{"formula": "Hf/N-terminated HfN(100) with adsorbed C2H2", "xc": "optB88-vdW//rev-vdW-DF2", "remark": "the same calculation in rev-vdW-DF2 missed its lab check on binding energies; the program warned about an electronic state", "ΔG_ads (harmonic approximation, 200 °C, 10 Pa) [eV]": -0.79, "ΔG_ads (harmonic approximation, 300 °C, 10 Pa) [eV]": -0.54, "ΔG_ads (harmonic approximation, 400 °C, 10 Pa) [eV]": -0.30}
{"formula": "reconstructed clean β-Ga2O3(010) surface after adsorption of 7.3 HCl molecules per nm²", "case": "1.37 nm^2 surface supercell", "xc": "r2SCAN+rVV10", "remark": "a rebuilt layer, which a real surface needn't reach", "mean Bader charge of lifted surface Ga bonded to 3 Cl from the added atoms, before modification [e]": 1.88, "mean Bader charge of lifted surface Ga bonded to 3 Cl from the added atoms, after modification [e]": 1.72, "average pre-modification Ga–O bond distance over the unbroken backbonds of lifted surface Ga coordinated to 3 added Cl [angstrom]": 1.829, "mean intact Ga–O back-bond length after modification for a raised surface Ga atom bound to 3 added Cl [angstrom]": 1.937}